Simulation summary

We ran r²SCAN on the half-Heusler VFeSb (331) surface and found that its surface formation energy is 1.59 J/m².
When the stannite Cu2HgSiTe4 (103) surface (I-42m, No. 121) is calculated with r2SCAN+rVV10, the surface formation energy is 0.53 J/m².
We ran r²SCAN on the hexagonal Hf2GaC (10-11) surface (P63/mmc, No. 194) and found that its surface formation energy is 2.19 J/m².
We ran r²SCAN on the tetragonal Hf3GeO8 (001) surface (I-42m, No. 121) and found that its surface formation energy is 1.38 J/m².
We ran r²SCAN on the tetragonal Ti8W7 (221) surface (P42/mnm, No. 136) and found that its surface formation energy is 2.68 J/m².
We ran r²SCAN on the trigonal TbAl2Ge2 (10-12) surface (P-3m1, No. 164) and found that its surface formation energy is 0.74 J/m².
We ran r2SCAN+D4 on the orthorhombic Bi4Se3S3 (013) surface (Pmc21, No. 26) and found that its surface formation energy is 0.33 J/m².
We ran r²SCAN on the FeSi-type ruthenium monosilicide (211) surface (P213, No. 198) (remark: may be polar) and found that its surface formation energy is 2.51 J/m².
We ran r²SCAN on the hexagonal Ti3V2Ge3 (10-10) surface (P63/mcm, No. 193) and found that its surface formation energy is 2.06 J/m².
We ran r²SCAN on the cubic Cu2TiAl (110) surface (Fm-3m, No. 225) and found that its surface formation energy is 1.96 J/m².
We ran r²SCAN on the rhombohedral Ti3N2 (01-12) surface (R-3c, No. 167) and found that its surface formation energy is 2.27 J/m².
We ran r²SCAN on the orthorhombic NaCdAlF6 (011) surface (Pnma, No. 62) and found that its surface formation energy is 0.53 J/m².
We ran r²SCAN on the tetragonal Hf5BN4 (110) surface (I4/m, No. 87) and found that its surface formation energy is 2.14 J/m².
We ran r²SCAN on the rhombohedral Mn3FeSi4 (3-1-21) surface (R3, No. 146) and found that its surface formation energy is 1.89 J/m².
We ran r²SCAN on the tetragonal SrAu2Al2 (116) surface (I4/mmm, No. 139) and found that its surface formation energy is 1.02 J/m².
We ran r²SCAN on the rhombohedral Zn3Al2S6 (11-23) surface (R3, No. 146) and found that its surface formation energy is 0.63 J/m².